Ca2PtRh3 in R-3m by DFT (PBEsol) => ρ(300 K) 25.5 μΩ·cm
Pt₃ScLu₂Li₃Si₃ in Imm2 by PET-OMAD-S (machine-learned potential) => V/N 15.4 Å^3/atom
AlNiMnW in F4̄3m by PET-OMat-S (machine-learned potential) => V/N 12.9 Å^3/atom
Sc3RuLiAg in I4/mmm by r2SCAN meta-GGA => density 5.161 g cm⁻³, mean nearest-neighbor separation 2.846 angstrom, lattice parameter a 4.630 angstrom, c lattice constant 21.06 angstrom, mean bond length at the Ag site for 14-fold coordination 3.151 angstrom, mean bond length at the Li site for 14-fold coordination 3.141 angstrom
CuLaSb in P6₃/mmc by r2SCAN meta-GGA => E_form -0.91 eV per atom
WGeSi in P6̄2m by HSE06 hybrid DFT (remark: without LO-TO splitting) => top zone-centre optical mode 401 cm^-1
Ir₂CoScB₂ in Cccm by HSE06 hybrid DFT => density of states N(E) averaged over approximately E_F ± 0.4 eV 0.237 states/eV per atom, Hill shear modulus 129.9 GPa, VRH-averaged elastic modulus E 335.2 GPa, maximum zone-centre phonon frequency ω_max of the modelled cell 880.8 cm^-1, Poisson's ratio ν_H in the Hill approximation 0.290, longitudinal sound velocity v_l (polycrystalline) 6.088 km s⁻¹
GaCo₂FeC in P4/mmm by mBEEF => net spin moment 0.79 μB/atom
Zr₃S₄Se₂ in Cm by PBE0 => calculated smallest direct gap 2.252 eV
Y₅SbBi₄ in Immm by SevenNet-l3i5 (machine-learned potential) => lowest zone-center optical phonon frequency (negative if imaginary) 32.07 cm^-1
AgScBaS₂Se in Cmcm by optB88-vdW => electron band mass 0.96 m_e
SnAg₄Mg in F4̄3m, cell parameters taken from MgCu₄Sn by HISS+SOC => density of states N(E) averaged over approximately E_F ± 0.2 eV 0.102 states/eV per atom
YScCu2O4 in P-3m1 by LDA+U => ε_∞ (isotropic average) 4.771, long-wavelength index of refraction (isotropic average) 2.184, Δn (n_e − n_o) -0.095
TaGaAl2 in I4/mmm by HSE06 hybrid DFT => stiffness matrix element C33 310.1 GPa, stiffness matrix element C44 105.6 GPa, Poisson's ratio ν_H in the Hill approximation 0.189, longitudinal sound velocity v_l (polycrystalline) 6.051 km s⁻¹, transverse wave speed c_T in a polycrystalline solid 3.749 km s⁻¹, elastic Debye temperature θ_D 491.5 K
FeRu₂Hf₃ in P4/mmm by MACE-MPA-0 (machine-learned potential) => lowest zone-center optical phonon frequency (negative if imaginary) 63.90 cm^-1
Al₃Ga₄PAs₆ in R3m, -3% axial strain in the [0001] direction by DFT (PBEsol) => calculated band gap E_g 0.71 eV
VNb₂TaC₄ in P3m1, cell parameters taken from TaNb₂SiC₄ by r2SCAN meta-GGA => lowest zone-center optical phonon frequency (negative if imaginary) 78.11 cm^-1
AlKSe₂ in R3̄m by PET-OMat-S (machine-learned potential) => lowest zone-center optical phonon frequency (negative if imaginary) 93.82 cm^-1, average lattice thermal conductivity at 300 K 2.559 W/m·K, in-plane (⊥ c) lattice thermal conductivity at 300 K 2.871 W/m·K, c-axis κ_lat at 300 K 1.935 W/m·K, isotopically pure lattice thermal conductivity κ_pure at 300 K, averaged over x, y and z 2.590 W/m·K
Nb4Se3S in P-6m2 by vdW-DF-cx => calculated band gap E_g 0.00 eV
ZnHf₂N in R3̄m, (0001) plane strained biaxially by +1.2% by r2SCAN meta-GGA => density of states N(E) averaged over approximately E_F ± 0.2 eV 0.344 states/eV per atom, elastic strain energy 4.014 meV atom⁻¹, avg. in-plane stress (+ = tension) 3.454 GPa
beta-Y2Si2O7 in C2/m, +1.5% biaxial strain in the (100) plane, other dimensions held by HSE06 hybrid DFT => calculated smallest direct gap 6.497 eV
Ga2Al4N3As3 in Cm, -0.8% uniaxial strain along [100] by DFT (PBEsol) => lattice parameter a 13.22 angstrom, lattice constant b 3.543 angstrom, c lattice constant 8.485 angstrom, density 4.455 g cm⁻³, mean nearest-neighbor separation 2.089 angstrom, shortest N nearest-neighbour distance 1.873 angstrom
Al₄HgSb₄S in R3m by PET-OMat-S (machine-learned potential) => stiffness matrix element C44 22.11 GPa, Poisson's ratio ν_H in the Hill approximation 0.278, longitudinal sound velocity v_l (polycrystalline) 4.162 km s⁻¹, transverse wave speed c_T in a polycrystalline solid 2.309 km s⁻¹, elastic Debye temperature θ_D 247.5 K
Al₂Ni₃ZnHf₂ in P4̄m2 by HSE06 hybrid DFT => V/N 14.4 Å^3/atom
KZnSb in P63/mmc by rVV10 (remark: doubtful: it includes the strain energy of another functional's geometry) => E_form -0.42 eV per atom
ZnVSe₂ in P4̄m2 by DFT-LDA => net spin moment 0.00 μB/atom
CaLaCoCu in C2 by DFT (PBEsol) => calculated band gap E_g 0.00 eV
AlCo₂Ge in P4/mmm by LDA (VWN) => density of states N(E) averaged over approximately E_F ± 0.2 eV 0.629 states/eV per atom, ⟨v_F⟩ 3.182 10⁵ m/s, spin polarization near the Fermi level -3.11 %, highest spin magnetic moment among all atomic sites 0.473 μ_B
AlSe (aluminium monoselenide) in R3̄m, cell parameters taken from AlTe by r2SCANh => calculated smallest direct gap 1.511 eV
PtZrHfN in P6̄m2 by r2SCAN meta-GGA => E_form -1.32 eV per atom
Y₂AsPSe₈ in C2 by r2SCAN+D3(BJ) => electron band mass 0.90 m_e
Bi₂O₂Te (bismuth oxytelluride) in I4/mmm, (110) plane strained biaxially by -0.8% by MACE-MPA-0 (machine-learned potential) => lowest zone-center optical phonon frequency (negative if imaginary) 36.86 cm^-1